Calculated properties

crystal  symmetry  method  cell length a [Å]  c [Å]  calculated density [g/cm3]  nearest-neighbor distance averaged over all atoms [Å]  shortest interatomic distance [Å]
Mg3Y2Au4  P-3m1  r2SCAN meta-GGA  4.692  9.936  9.104  2.830  2.771